ferroelectric orthorhombic hafnium dioxide, Ti–Al defect pair (Ti_Hf–Al_Hf), charge 0, spin 1/2, about C1 symmetry, nucleus: Ti with 7 O at 1.84 to 2.70 Å, part of the defect, 2.7 Å from the atom with the most spin
functional: DD-PBE0 on HSE06 geometries
remark: a lower, rearranged state exists; the electron may be partly the host's own
∫(ρ↑ − ρ↓) dV over the atom's Voronoi cell: -0.005 electrons

4H-carborundum, Be–As defect pair (Be_Si–As_Si), 4H polytype, charge 0, spin 1/2, on the hexagonal site of Si and the quasi-cubic site of Si, about C1 symmetry, nucleus: C with 4 Si at 1.89 to 1.90 Å, 2.96 Å from the atom with the most spin
functional: r²SCAN on HSE06 geometries
∫(ρ↑ − ρ↓) dV over the atom's Voronoi cell: 0.063 electrons